formula	system	functional	minimum bond distance r_min(Ru–Ru) [angstrom]	length of the longest ruthenium–ruthenium bond [angstrom]	surface–adsorbate Ru–N bond length [angstrom]
(2×2)-O/Ru(0001) (0.25 ML, hcp hollow)	surface Ru atom (bonded to 9 Ru, and to N of the adsorbate; 1.1 Å below the adsorbate-free surface's top heavy atom) beside intact adsorbed imidazole, at a coverage of 0.99/nm²	r2SCAN+rVV10	2.61	2.72	2.17